Computed values

crystal, symmetry, functional, theoretical electronic band gap [eV], experimental value
HfRh3, R-3m, optPBE-vdW, 0.00, "HfRh3 (Cu3Au type, Pm-3m): band gap = 0 eV (a metal, no gap)"